At the PBEsol level, wurtzite GaN with Ca on 8.33% of the cation sites and Zr on 8.33% of the cation sites ((0001) film at 0% biaxial strain, one quasi-random Ga40Ca4Zr4N48 cell) (remark: the same calculation in r2SCAN+rVV10 missed its lab check) shows a high-frequency dielectric constant perpendicular to the c axis of 6.26 and an ε∞ (E ∥ c) of 6.46.

According to r2SCAN on HSE06 geometries, Hg on Ga's site in InGaZnO4 [P2/m] (Ga and Zn ordered in rows, charge 0, spin 1/2, about Cs symmetry, nucleus: O with 2 Zn at 1.94 Å, 1 Ga at 2.02 Å and 1 Hg at 2.20 Å, 2.72 Å from the atom with the most spin) has a ¹⁷O C_Q of -2.67 MHz and an integrated spin magnetization in the atom's Voronoi volume of 0.124 electrons.

At the r2SCAN level, the F–Hf complex (F(i)–Hf(Si)) in alpha-quartz silica [No. 154] (charge -1, atom: F with 1 Hf at 2.00 Å and 3 O at 2.48 to 2.56 Å, part of the defect) shows a ground-state partial charge on fluorine from Bader analysis of -0.77 e.

At the r2SCAN level, an O atom (bonded to 2 Ga and 1 Zn; 3.96 Å from the defect) at interstitial H (charge -1; as H on metal; nearest metals Ga at 1.6 Å, Ga at 2.5 Å, In at 2.7 Å, Ga at 2.9 Å and Ga at 3.4 Å) in a-InGaZnO (In:Ga:Zn = 1:4:1) (remark: such values missed their lab check; a learned potential made the glass; usually not the lowest form at this charge) shows a ¹⁷O quadrupole coupling constant (C_Q) of 4.72 MHz and a quadrupole asymmetry parameter η of 0.46.

At the PBEsol ΔSCF on r2SCAN+rVV10 geometries level, an O atom (in C5H13O2Si; bonded to C and Si) of reacted Si(nPr)(OMe)3 (split into C5H13O2Si (on Mo) and CH3O (on Mo)) on bare Mo(110) (coverage 0.65 per nm²) (remark: its lab check passed, but had no case like this; other products may be lower) shows an O 1s core-level binding energy relative to E_F (calibrated against one experimental peak) of 532.35 eV.

At the optB88-vdW//rev-vdW-DF2 level, the reaction 2 Ru(CO)5(g) + 3/2 Si2H6(g) → Ru2Si3(s) + 10 CO(g) + 9/2 H2(g) (remark: this method missed its lab check, putting depositions too far uphill) shows a ΔE_elec of reaction of 3.34 eV, a ΔG_rxn (200 °C, each gas at 1 bar) of -3.96 eV, a ΔG_rxn (300 °C, each gas at 1 bar) of -5.34 eV and a ΔG_rxn (400 °C, each gas at 1 bar) of -6.71 eV.

According to r2SCAN+rVV10, O-adsorbed Ru(10-10) (θ = 8.7 O/nm², initially adsorbate-free surface) (0.92 nm² cell) (remark: r2SCAN+rVV10's magnetism here may be an artefact; this method missed its lab check on level shifts) has a surface work function of 6.19 eV and a modification-induced work function change, ΔΦ of 1.33 eV.

At the r2SCAN on HSE06 geometries level, the C–B complex (C(Si)–B(Si)) in β-silicon nitride (charge +1, spin 1, about Cs symmetry, nucleus: Si with 4 N at 1.70 to 1.81 Å, 1.81 Å from the atom with the most spin) (remark: the isotropic part lacks core polarization) shows an A_iso(²⁹Si) of 22.9 MHz and an axial component b of the ²⁹Si hyperfine tensor (A∥ = a + 2b) of 0.55 MHz.

At the r2SCAN+rVV10 level, an isolated slab with 6 metal-atom layers built from bulk P42/nmc HfO2 in the (101) orientation (indexed on a 3.6 × 3.6 × 5.2 Å cell, bare, doped with 1 Nb for Hf and 1 N for O per 45 Å² cell, dopants in the middle layers) (remark: not checked against measurements; the doped film is only metastable) shows a mean effective coordination number (ECoN) of Nb of 4.3, an average bond length around niobium of 1.952 Å, an average Bader effective charge of Nb of 2.70 e, a mean number of cations bound to N of 4, an average bond length around nitrogen of 2.170 Å and an average Bader effective charge of N of -1.53 e.

At the r2SCAN level, an O atom (bonded to 1 In and 3 Zn; 3.14 Å from the defect) at interstitial H (charge -1; as H on metal; nearest metals In at 1.8 Å, In at 2.0 Å, Zn at 3.0 Å, Zn at 3.0 Å and Zn at 3.2 Å) in a-InGaZnO (In:Ga:Zn = 1:1:4) (remark: such values missed their lab check; a learned potential made the glass; usually not the lowest form at this charge; includes a lasting rearrangement of the glass) shows a ¹⁷O quadrupole coupling constant (C_Q) of 1.82 MHz and a quadrupole asymmetry parameter η of 0.41.

At the r2SCAN level, silver impurity at the CSL Σ3 (112)[1-10] symmetric tilt boundary in face-centred cubic copper (substituting on the most open Cu site, one solute atom per 0.63 nm²) (remark: this method missed its lab check) shows a segregation energy ΔE_seg from a bulk Cu substitutional site (negative if bound) of -0.25 eV.

According to r2SCAN, an O atom (bonded to 2 In and 1 Ga; 2.91 Å from the defect) at an O vacancy holding two H (charge 0; as two H on metals; the missing O was bonded to 1 In and 2 Ga; nearest metals Ga at 1.9 Å, Ga at 2.0 Å, In at 2.2 Å, In at 3.5 Å and Ga at 3.7 Å) in a-InGaO (In:Ga = 1:1) (remark: not checked against measurements; a learned potential made the glass; with the core hole its sign may differ) has an initial-state O 1s core-level shift (CLS) from the mean O binding energy in the defect-free film of 0.09 eV and an O 1s binding energy shift without final-state effects, relative to the same atom in the absence of the defect of -0.05 eV.

According to HSE06 on r2SCAN geometries, an O atom (bonded to 1 In and 3 Zn; 3.85 Å from the defect) at an O vacancy (charge +2; the missing O was bonded to 1 In and 3 Zn; nearest metals Zn at 2.2 Å, In at 2.4 Å, Zn at 2.8 Å, Ga at 3.0 Å and Zn at 3.0 Å) in a-InGaZnO (In:Ga:Zn = 1:3:6) (remark: such values missed their lab check; a learned potential made the glass) has a ¹⁷O quadrupole coupling constant (C_Q) of -1.85 MHz.

According to binary-encounter-Bethe (BEB) theory on Hartree-Fock orbitals with an ωB97M-V threshold, gaseous NSi2H6 (name: disilylaminyl radical) (remark: not checked against measurements) has a total ionization cross section at an incident electron energy of 10 eV of 0.0117 Å², a total ionization cross section at an incident electron energy of 12 eV of 0.157 Å², a total ionization cross section at an incident electron energy of 15 eV of 1.07 Å², a total ionization cross section at an incident electron energy of 20 eV of 3.48 Å², a total ionization cross section at an incident electron energy of 30 eV of 6.93 Å² and a total ionization cross section at an incident electron energy of 50 eV of 9.38 Å².

According to DD-r2SCAN, interstitial F next to interstitial H in monoclinic HfO2 [P21/c] (net spin 1 μB at charge +1 and 0 μB at charge 0) has a charge-state transition level (+1/0) referenced to the VBM of 1.43 eV and a charge-state transition level (+1/0) under the CBM of 5.15 eV.

At the HSE06 (relaxed in HSE06) level, the N dopant at the O site of amorphous In-Ga-O with cation ratio In:Ga = 2:1 (at an O site originally bonded to Ga at 1.81 Å, In at 2.14 Å, In at 2.28 Å) (remark: a learned potential made the glass; not checked against measurements, and a related check on crystals missed; one site in one model) shows a charge-state transition level (+1/0) under the CBM of 0.97 eV, a charge-state transition level (0/-1) under the CBM of 0.34 eV, a charge-state transition level (+1/-1) referenced to the VBM of 2.02 eV, a charge-state transition level (+1/0) referenced to the VBM of 1.71 eV and a charge-state transition level (0/-1) referenced to the VBM of 2.33 eV.

At the r2SCAN level, cubic gallium arsenide [No. 216] (in compression along [111], other stresses relaxed) shows a stiffness of the softest long-wavelength acoustic mode at 12% compressive strain of 24.8 GPa and a stiffness of the softest long-wavelength acoustic mode at 18% compressive strain of 15.9 GPa.

At the DD-r2SCAN level, substitutional Zn in diamond cubic silicon (net spin 2 μB at charge 0 and 1 μB at charge -1) (remark: the spin is unsure; such values missed their lab check) shows a vertical emission energy for radiative capture of an electron by the defect in charge state 0 of 0.74 eV and an optical ionization energy (vertical) for hole detrapping from charge 0 of 0.41 eV.

At the r2SCAN-D4//ωB97X-D3(BJ) level, the gas-phase dissociative ionization e⁻ + GeMe3(tBu) → GeMe2(tBu)⁺ + CH3 + 2 e⁻ (remark: not checked against measurements) shows a thermochemical onset at 0 K of 9.34 eV.

At the HSE06 on r2SCAN geometries level, an O atom (neighbours Zn at 1.97 Å (which has 4 O), Zn at 2.04 Å (4 O), In at 2.09 Å (5 O), In at 2.18 Å (6 O); 2.69 Å from the defect) at an O vacancy holding one H (charge +1; as H on metal; the missing O was bonded to 2 In and 1 Zn; nearest metals In at 2.0 Å, Zn at 2.1 Å, In at 2.2 Å, In at 3.1 Å and Zn at 3.7 Å) in a-InZnO (In:Zn = 1:1) (remark: such values missed their lab check; a learned potential made the glass) shows a ¹⁷O quadrupole coupling constant (C_Q) of 3.95 MHz and a quadrupole asymmetry parameter η of 0.30.

According to r2SCAN+rVV10 with HSE06 band edges, Rh on W's site in 2H-WSe2 [P63/mmc] (with the pure elements as reservoirs) (remark: not checked against measurements) has an energy of defect formation with the Fermi level at the gap centre of 2.85 eV and a defect charge state q (E_F at midgap) of 0.00 e.

At the HSE06+rVV10 on r2SCAN+rVV10 geometries level, Zr single atom on pristine 1T-phase PtS2 monolayer, free-standing (remark: the same calculation in r2SCAN+rVV10 missed its lab check) shows an E_ads at the most favorable site, referenced to the isolated atom, positive for binding of 7.93 eV and a transition-state energy for penetration relative to the free atom of -5.01 eV.

According to r2SCAN-D4//ωB97X-D3(BJ), WBr5 + Si2H6 → WHBr4 + SiH3SiH2Br (gas-phase ligand exchange) (remark: not checked against measurements; strong spin-orbit coupling is left out) has a 298 K reaction enthalpy of -3.5 kJ/mol.

According to r2SCAN, InAs (F-43m) with S replacing 1.56% of the As atoms (2.8×10²⁰ cm⁻³) (periodic array of neutral dopants, at the undoped r2SCAN+rVV10 lattice, no spin-orbit coupling) (remark: not checked against measurements) has a v_doped/v_undoped (band velocity at the Fermi surface, supercell folding corrected) of 0.97, a Bloch character of the unfolded band at the Fermi energy of 95 %, a proportion of the band's wavefunction weight on S sites at E = E_F of 2.2 % and a projected weight of the undoped band on the atom to be replaced, at the Fermi surface of 0.6 %.